Calculated properties

a-HfO2 (6.7 OH/nm²), inhibitor layer of tris(dimethylamino)(methyl)silane (bound by SiMe(NMe2)3 + H* → SiC5H15N2* + C2H7N), cell footprint 1.19 nm²; r2SCAN+rVV10 (remark: this method missed its lab check on layers' densities and losses; one patch of a glass that a learned potential made; this layer may not form); areal density at saturation (limit: no sites left, or further molecules bound more than 0.5 eV less strongly than the first) 1.7 molecules per nm²
a-Ta2O5 (4.7 OH/nm²), inhibitor layer of butanethiol (bound by BuSH + OH* → C4H9S* + H2O), cell footprint 1.27 nm²; rev-vdW-DF2//r2SCAN+rVV10 (remark: r2SCAN+rVV10 missed its lab check on layers' densities and losses; one patch of a glass that a learned potential made; the full layer is unfavourable at 200 °C and 100 Pa; the slab has a lower form); areal density at saturation (limit: no sites left, or further molecules bound more than 0.6 eV less strongly than the first) 3.1 molecules per nm²
a-Al2O3 (7.2 OH/nm²), inhibitor layer of (3-aminopropyl)triethoxysilane (bound by APTES + OH* → SiC9H22NO3* + H2O), cell footprint 1.11 nm²; rev-vdW-DF2//r2SCAN+rVV10 (remark: r2SCAN+rVV10 missed its lab check on layers' densities and losses; another form of the layer is likelier; one patch of a glass that a learned potential made; some protons have moved; the full layer is unfavourable at 200 °C and 100 Pa; the slab has a lower form); areal density at saturation (limit: no sites left, or further molecules bound more than 0.8 eV less strongly than the first) 2.7 molecules per nm²
clean W(110), inhibitor layer of butyltrihydroxysilane (bound by Si(nBu)(OH)3 → SiC4H11O3* + ½ H2), cell footprint 1.48 nm²; rev-vdW-DF2//r2SCAN+rVV10 (remark: r2SCAN+rVV10 missed its lab check on layers' densities and losses; its electronic state is in doubt); areal density at saturation (limit: no sites left, or further molecules bound more than 1.6 eV less strongly than the first) 5.4 molecules per nm²